formula & functional & remark & result \\
\hline
film of KLaO$_2$(10$\bar{1}$4) on HfSe$_3$(001) & r2SCAN+rVV10 & - & work of separation 0.35 J/m²; shortest distance across 3.40 Å; interface dipole -0.92 eV \\
P6/mmm ThIr5(10-10) on Pnnm CrB4(100) & r2SCAN+rVV10 & - & work of separation 5.44 J/m²; shortest distance across 2.10 Å; contact potential 1.86 eV \\
K(110) on N-ended Ta2N(0001) (ε-Fe2N structure) & r2SCAN+rVV10 & - & work of separation 1.05 J/m²; work of adhesion (at most twice the metal's surface energy) 0.26 J/m²; contact angle 0 degrees; spacing 2.19 Å \\
film of cubic GeTe(100) on MgF$_2$(100) & r2SCAN+rVV10 & - & work of separation 0.23 J/m²; shortest distance across 3.23 Å; interface dipole -0.33 eV \\
film of Er(0001) on Ni$_2$In$_3$(01$\bar{1}$1) & r2SCAN+rVV10 & - & work of separation 2.73 J/m²; shortest distance across 2.62 Å; contact potential -0.89 eV \\
interface between Cu(001) and Si$_3$N$_4$(10$\bar{1}$0) (β-silicon nitride type) & r2SCAN+rVV10 & this method failed its lab check & work of separation 1.95 J/m²; work of adhesion (at most twice the metal's surface energy) 1.95 J/m²; contact angle 92 degrees \\
interface between Fe(110) and bixbyite-type Y$_2$O$_3$(110) & r2SCAN+rVV10 & this method failed a lab check: a work of adhesion's change between two substrates & work of separation 1.64 J/m²; work of adhesion (at most twice the metal's surface energy) 1.64 J/m²; contact angle 115 degrees \\
film of TaRu(101) on cubic ZrO$_2$(111) & r2SCAN+rVV10 & this method failed a lab check: work of separation & work of separation 2.35 J/m² \\